Simulation summary

[PBEsol ΔSCF on r²SCAN+rVV10 geometries] α-cristobalite SiO2(101) with 4.9 single silanols per nm², N atom (in C10H29N4Ta; bonded to 2 C and Ta) of reacted Ta(NtBu)(NMe2)3 (turned into C10H29N4Ta (with H2 from the slab, on O)), coverage 0.61 per nm² (remark: not checked against measurements; other products may be lower): core-level N 1s binding-energy shift (relative to N bonded to 2 C and Ta in gaseous Ta(NtBu)(NMe2)3) = 0.82 eV
[HSE06 ΔSCF on r²SCAN+rVV10 geometries] β-Si3N4(0001) termination carrying 6.0 NH2 + 6.0 NH per nm², N atom (in CH5InN; bonded to 2 H and In; accepting 2 H bonds from N) of the adsorbed product of the step N-InMe2* + NH3 → N-InMe(NH2)* + CH4 (earlier: InMe3 binds at N-H and loses Me as CH4), at a coverage of 0.67/nm² (remark: not checked against measurements; the product may have lower forms): N 1s XPS peak shift in binding energy, referenced to N with 3 bonded H neighbours in NH3 vapour = -3.87 eV
[HSE06 ΔSCF on r²SCAN geometries] monoclinic hafnium oxide, N–Si complex (N_O–Si_Hf), charge -1, on the O site with 4 Hf at 2.14 to 2.25 Å, atom: N with 1 Si at 1.76 Å and 3 Hf at 2.22 to 2.30 Å, part of the defect (remark: such values missed their lab check): N 1s core-level binding energy shift relative to substitutional N on the O site in charge state -1 = 0.70 eV